Ge8SSe7 in Pm, #6, -1.2% biaxial strain in the (001) plane / HSE06@PBE / theoretical band gap 1.00 eV
Cd4SnS6 in Cc, #9 / DFT (PBE) / energy of formation -0.53 eV per atom